{"compound": "NbPtAl", "space_group": "F-43m", "system": "compare: mixture", "method": "PBEsol against the same mixture relaxed again", "E(compound) − E(competing-phase mixture) in PBEsol [meV per atom]": 90}